Simulation summary

| crystal | symmetry | system | theory | remark | ²⁹Si isotropic hyperfine coupling constant [MHz] | ²⁹Si dipolar hyperfine coupling T (A∥ = a_iso + 2T) [MHz] |
|---|---|---|---|---|---|---|
| diamond cubic Si | Fd-3m | B on Si's site next to S on Si's site, charge 0, spin 1/2, about C3v symmetry, nucleus: Si with 4 Si at 2.35 to 2.36 Å, 3.41 Å from the atom with the most spin, mean of 3 alike | r²SCAN on HSE06 geometries | probably depends on the cell's size; the isotropic part lacks core polarization | -33.6 | -1.77 |